DFT results

With r²SCAN+rVV10, we obtain for Nb2Se5 (Pm) an E_exfol of 20.9 meV/Å².
With r²SCAN+rVV10, we obtain for CrZrSe3F (P21/m) an E_exfol of 15.7 meV/Å².